First-principles data

Formula & Symmetry & Method & Remark & Maximum on-site magnetic moment [Bohr magnetons] & net magnetization [T] & abs(P(E$_F$)) [%] & Energy change from FM to the most stable non-FM ordering [meV per magnetic atom] \\
\hline
Mn3As2 & C2/m & r²SCAN & the magnetic order is undecided & 4.09 & 0.00 & 0.00 & -109 \\